According to SOGGA, C4 Ta1 W2 Zr1 (C2/m, No. 12) has a density of states within about 0.2 eV of the Fermi level of 0.273 states/eV per atom.
According to r2SCAN, SrMn3O4 (P4/mmm) has a density of states within about 0.2 eV of the Fermi level of 0.248 states/eV per atom and a largest spin moment on one atom of 3.873 μB.
According to N12, Pb1 S5 Zn4 (I4/mmm, No. 139) has a density of states within about 0.2 eV of the Fermi level of 0.095 states/eV per atom.
According to r2SCAN, Co3 Ni3 Ta1 W1 (Amm2, No. 38) has a density of states within about 0.2 eV of the Fermi level of 0.505 states/eV per atom, a shear modulus (Hill average) of 124.1 GPa, a Young's modulus (Hill average) of 323.7 GPa, a Poisson's ratio (Hill average) of 0.305, a longitudinal speed of sound in a polycrystal of 5.854 km/s and a transverse speed of sound in a polycrystal of 3.103 km/s.
At the HSE06 level, Ge1 Ni1 (C2/m, No. 12) (+0.5% (001) biaxial strain) shows a density of states within about 0.2 eV of the Fermi level of 0.243 states/eV per atom, an energy relative to the unstrained cell of 0.549 meV/atom and a mean in-plane stress, positive in tension of 1.410 GPa.
At the PBEsol level, Au1 Hf4 Ir3 (Pm, No. 6) shows a density of states within about 0.2 eV of the Fermi level of 0.625 states/eV per atom.
According to r2SCAN, Ru4 Ti5 W1 (P4/mmm, No. 123) (under 8 GPa pressure) has a density of states within about 0.2 eV of the Fermi level of 0.411 states/eV per atom.
At the r2SCAN+rVV10 level, Mn4 Mo1 Ti1 (F-43m, No. 216) shows a density of states within about 0.2 eV of the Fermi level of 1.460 states/eV per atom.
At the PBEsol+D3(BJ) level, Ga2 Sr1 (P6/mmm, No. 191) shows a density of states within about 0.2 eV of the Fermi level of 0.467 states/eV per atom and a mean Fermi velocity of 5.333 10⁵ m/s.
According to optB88-vdW, TiZrCN (P4/mmm) has a density of states within about 0.2 eV of the Fermi level of 0.312 states/eV per atom and a mean Fermi velocity of 6.414 10⁵ m/s.
At the TM level, L12 Au3Cu (-2% (111) biaxial strain) (remark: doubtful) shows a density of states within about 0.2 eV of the Fermi level of 0.296 states/eV per atom and a mean Fermi velocity of 8.892 10⁵ m/s.
According to r2SCAN-L, Cu1 Ge1 Hf1 (P63/mmc, No. 194) has a density of states within about 0.2 eV of the Fermi level of 0.338 states/eV per atom.